formula & system & functional & a_iso(¹⁴N) [MHz] & axial part b of the ¹⁴N hyperfine interaction (A∥ = a_iso + 2b) [MHz] & C_Q(¹⁴N) [MHz] & EFG asymmetry parameter η & integrated spin magnetization in the atom's Voronoi volume [electrons] & s-orbital spin population in the atom's PAW sphere [electrons] \\
\hline
beta-Si₃N₄ & Y_Si defect, charge +1, spin 1, about Cs symmetry, nucleus: N with 2 Si at 1.68 Å and 1 Y at 2.20 Å, 3.0 Å from the atom with the most spin & HSE06 & 3.69 & 0.90 & 1.60 & 0.72 & 0.030 & 0.003 \\